DFT results

[DFT (LDA)] InAl2Ga3Se5S (space group Cm) (remark: doubtful: it includes the strain energy of another functional's geometry): formation energy referenced to the Cm phases of InGa₅Se₅S and InAl₅Se₅S = -5.893 meV atom⁻¹
[r²SCAN-L] InAl₃Ga₂Se₅S (space group Cm) (remark: doubtful: it includes the strain energy of another functional's geometry): formation energy referenced to the Cm phases of InGa₅Se₅S and InAl₅Se₅S = -20.09 meV atom⁻¹